Computed values

* Pd8InAl2 in C2/m, (100) surface, 19.3 Å film: HSE12 density of states within about 0.2 eV of the Fermi level 0.277 states/eV per atom
* rhombohedral Bi in R-3m, Ag at a substitutional site, 1 in every 32 substituted: SevenNet-l3i5 (machine-learned potential) substitution energy 0.55 eV